DFT results

formula	space group	system	method	remark	result
EuPd2Si2	P4/nmm	-	HSEsol	-	density of states within about 0.2 eV of the Fermi level 0.398 states/eV per atom; spin polarisation near the Fermi level 7.05 %; largest spin moment on one atom 6.902 μB
Ag-Cu-Pt compound Ag$_{2}$Cu$_{4}$Pt	No. 44	-	LDA	-	density of states within about 0.2 eV of the Fermi level 0.326 states/eV per atom
rhenium gallium carbide (Re$_{2}$GaC)	No. 187	-	r2SCAN-L	-	density of states within about 0.2 eV of the Fermi level 0.697 states/eV per atom; mean Fermi velocity 4.159 10⁵ m/s
palladium selenide (Pd$_{6}$Se)	No. 166	+1% uniaxial strain along [1-100]	PBEsol	doubtful: the average over energy may be far from the value at the Fermi level itself, and can even change the other way	density of states within about 0.2 eV of the Fermi level 0.790 states/eV per atom
calcium zirconium tantalum oxide (Ca$_{2}$ZrTaO$_{6}$)	No. 225	-	v2-sregTM	-	density of states within about 0.2 eV of the Fermi level 0.206 states/eV per atom
Ru2CoAl	P4/mmm	-	LDA	-	density of states within about 0.2 eV of the Fermi level 1.233 states/eV per atom; mean Fermi velocity 2.552 10⁵ m/s; spin polarisation near the Fermi level -44.01 %; largest spin moment on one atom 1.264 μB
Ti2CGe MAX phase	P63/mmc	-	PBEsol	-	density of states within about 0.2 eV of the Fermi level 0.388 states/eV per atom
Pt-Ni-Ag-Ga compound Pt$_{2}$NiAgGa$_{4}$	No. 6	-	HSE12s	-	density of states within about 0.2 eV of the Fermi level 0.229 states/eV per atom
titanium nitride (TiN$_{2}$)	No. 58	on the lattice of RuN2	SCAN+rVV10	-	density of states within about 0.2 eV of the Fermi level 0.106 states/eV per atom
U-Co-Sn compound UCo$_{4}$Sn	No. 216	-	optB86b-vdW+SOC	-	density of states within about 0.2 eV of the Fermi level 1.202 states/eV per atom
Ta-Cu compound TaCu$_{5}$	No. 189	-	PBEsol	-	density of states within about 0.2 eV of the Fermi level 0.437 states/eV per atom
niobium tin platinum telluride (NbSnPtTe$_{6}$)	No. 146	-	optB88-vdW	doubtful	density of states within about 0.2 eV of the Fermi level 0.496 states/eV per atom